Computed values

With r²SCAN+rVV10, we obtain for Sb substituting for Se in Cu2InSeS2 (space group Cc) (1 in 6) a DOS near E<sub>F</sub> (about ±0.4 eV) of 0.435 states/eV per atom.

With PBEsol, we obtain for a Rh<sub>Sn</sub> center in distrontium stannate (space group Cmce, No. 64) (1 in 4) a total spin magnetic moment of the cell of 1 Bohr magnetons and a largest single-site spin moment (m<sub>max</sub>) of 0.524 Bohr magnetons.

Calculations on a neutral O<sub>i</sub> center in Ga<sub>2</sub>ZrHf (space group C2, No. 5) (32-atom cell, from the pure elements) with r²SCAN+rVV10 yield a ΔE<sub>f</sub> of -4.16 eV.

With PBEsol, we obtain for Pd<sub>4</sub>RhY<sub>5</sub> (space group P4/mmm, No. 123) a lowest q = 0 optical phonon frequency ν<sub>opt</sub> (minus sign if imaginary) of 38.44 cm⁻¹.

With PET-MAD-S 1.6+D3(BJ) (machine-learned potential), we obtain for Zn substituting for Cu in chalcopyrite CuGaSe2 (space group I-42d) (1 in 10) a substitution energy of -0.49 eV.

Calculations on Pb<sub>2</sub>AcNaSe<sub>3</sub>S (space group Imm2, No. 44) with HSE06 yield a cell volume per atom of 28.9 Å^3/atom.

Calculations on SnSi<sub>2</sub>Ge<sub>3</sub> (space group C222<sub>1</sub>, No. 20) with r2SCAN yield a ΔH<sub>f</sub> of 0.05 eV per atom.

Calculations on a Mg<sub>Co</sub> center in CoScCa<sub>3</sub>O<sub>6</sub> (space group R-3c, No. 167) (1 in 4) with EV93 yield a total spin magnetic moment of the cell of 0.996 Bohr magnetons and a largest single-site spin moment (m<sub>max</sub>) of 0.344 Bohr magnetons.

Calculations on a (100)-oriented niobium tetratelluride surface (space group P4/mcc, No. 124) (19.5 Å film) with BEEF-vdW yield a γ<sub>surf</sub> of 0.19 J/m².

Calculations on a Ni<sub>Ag</sub> center in monoclinic disilver carbonate (1 in 12) with r2SCAN yield a total spin magnetic moment of the cell of 1 Bohr magnetons and a largest single-site spin moment (m<sub>max</sub>) of 0.949 Bohr magnetons.

Calculations on a (010)-oriented Bi<sub>2</sub>S<sub>2</sub>Se surface (space group Immm, No. 71) (11.1 Å film) with HSE06 yield a γ<sub>surf</sub> of 0.11 J/m².

With HSE06, we obtain for a neutral C<sub>Al</sub> center (next to 6 Al and 6 Hf) in Al<sub>2</sub>NbHf<sub>3</sub>C<sub>2</sub> (space group P3m1, No. 156) (32-atom cell) a DOS near E<sub>F</sub> (about ±0.4 eV) of 0.266 states/eV per atom.

Calculations on a Nb<sub>V</sub> center in V<sub>2</sub>NAs (space group P6<sub>3</sub>/mmc, No. 194) (1 in 16) with r2SCAN yield a substitution energy of 0.20 eV.

With r2SCAN, we obtain for a Ti<sub>Zn</sub> center (site 1 of 3) in alpha-trizinc diphosphide (1 in 24) an a of 8.050 Å, a lattice constant c of 11.29 Å, an avg. dopant–NN distance (3 neighbors) of 2.434 Å and a volumetric strain based on volume per atom of 0.040 %.

Calculations on Ta2Si (space group Pnma) with r²SCAN+SOC yield a cell volume per atom of 16.2 Å^3/atom.

With HSE06, we obtain for MoW<sub>3</sub>S<sub>5</sub>Te<sub>3</sub> (space group Pm, No. 6) a calculated largest gap near E<sub>F</sub> of 0.276 eV and a calculated highest occupied to lowest unoccupied eigenvalue gap of 0.276 eV.

With HSE06, we obtain for the (100) surface of In3GaAlSb5 (space group Imm2) (9.0 Å film) a calculated VBM–CBM gap of 1.14 eV.

With r2SCAN, we obtain for Y<sub>3</sub>Ca<sub>3</sub>P<sub>3</sub>Te<sub>2</sub>S (space group Cm, No. 8) a bulk modulus of 61 GPa.

Calculations on an Ag<sub>Cu</sub> center (site 2 of 2) in TaCu<sub>3</sub>Se<sub>2</sub>Te<sub>2</sub> (space group Cmm2, No. 35) (1 in 12) with PET-OMAD-S (machine-learned potential) yield a substitution energy of 0.20 eV.

With PBEsol, we obtain for Zr3MoVRuSi3 (space group Pm) a magnetic moment of 0.13 μ_B/atom.

Calculations on a Ge<sub>Ga</sub> center (site 1 of 3) in Ga<sub>4</sub>InPt<sub>3</sub>Ca<sub>2</sub> (space group C222, No. 21) (1 in 12) with vdW-DF3-opt2 yield a DOS near E<sub>F</sub> (about ±0.4 eV) of 0.455 states/eV per atom.

Calculations on Rh<sub>2</sub>YB<sub>2</sub>C (space group I4/mmm, No. 139) with PBEsol yield a cell volume per atom of 12.0 Å^3/atom.

Calculations on BiY<sub>2</sub>SbO<sub>8</sub> (space group Cmmm, No. 65) with LDA (remark: doubtful: the gap is so narrow that the bands may be inverted) yield a reciprocal of the direction-averaged inverse hole effective mass of 1.942 mₑ.

Calculations on Ni<sub>3</sub>V<sub>2</sub> (space group Cmcm, No. 63) with PBEsol yield a DOS near E<sub>F</sub> (about ±0.2 eV) of 1.097 states/eV per atom, a spin polarisation near the Fermi level of -5.87 %, a polycrystalline shear modulus in the Voigt-Reuss-Hill approximation of 78.42 GPa, a polycrystalline Young's modulus (Hill) of 210.1 GPa, a largest single-site spin moment (m<sub>max</sub>) of 0.442 Bohr magnetons and a ν<sub>VRH</sub> of 0.339.

Calculations on Ni<sub>5</sub>Rh<sub>2</sub>Cr (space group Pbam, No. 55) with HSE06 yield a DOS near E<sub>F</sub> (about ±0.4 eV) of 0.806 states/eV per atom.

Calculations on IrLa<sub>6</sub>P<sub>2</sub>Se<sub>3</sub> (space group P-1, No. 2) with r2SCAN yield an a of 4.266 Å, a b of 8.738 Å and a lattice constant c of 9.602 Å.

With optPBE-vdW, we obtain for a (001)-oriented Mo<sub>2</sub>W<sub>2</sub>V<sub>7</sub> surface (space group C2/m, No. 12) (11.4 Å film) a calculated VBM–CBM gap of 0.00 eV.

With HSE06, we obtain for the (001) surface of Ta4InSe4S4 (space group F-43m) (10.4 Å film) a calculated VBM–CBM gap of 0.00 eV.

Calculations on HfMo2O8 (space group C2/m) with SG4 yield a calculated VBM–CBM gap of 3.07 eV.

With r2SCAN, we obtain for a Na<sub>Pt</sub> center (site 3 of 3) in tetragonal AlPt<sub>3</sub> (space group P4/mbm, No. 127) (1 in 24) (remark: doubtful: a label or description may not fit the structure that was computed) a substitution energy of 0.88 eV.

With PBEsol+D3, we obtain for Rb<sub>3</sub>BAs<sub>2</sub> (space group C2/c, No. 15) a calculated direct band gap of 1.638 eV.

Calculations on a two-dimensional crystal of Co<sub>2</sub>MnSe<sub>6</sub> (space group C2/m, No. 12) (2 layers) with HSE06 yield a calculated VBM–CBM gap of 0.00 eV.